{"compound": "a-InGaZnO4 (low density, 4.75 g/cc)", "system": "O atom (bonded to 2 Ga and 1 Zn; 3.91 Å from the defect) at interstitial H (charge -1; as a hydroxyl; nearest metals Ga at 2.4 Å, Ga at 2.5 Å, Zn at 2.5 Å, Zn at 3.2 Å and In at 3.4 Å)", "method": "r2SCAN", "remark": "such values missed their lab check; a learned potential made the glass; metals trap two of the electrons, and in HSE06 such forms are almost never as stable as charge +1; includes a lasting rearrangement of the glass", "nuclear quadrupole coupling constant C_Q of ¹⁷O [MHz]": 3.92, "EFG asymmetry parameter η": 0.70}